CeRhAs (space group Pnma) was studied in HSE06+D3, where its spin moment at the Ce site equals 0.96 μB.
Within r2SCANh, Ce1 Cl1 Mo1 O4 (space group No. 7) is found to have a spin moment at the Ce site of 0.95 μB and a spin moment at the Mo site of 0.00 μB.
Ce1 Sn3 (space group No. 221) was studied in vdW-DF3-opt2, where its spin moment at the Ce site equals 0.71 μB.
Within rev-vdW-DF2, CePO4 (space group P21/c) is found to have a spin moment at the Ce site of 0.94 μB.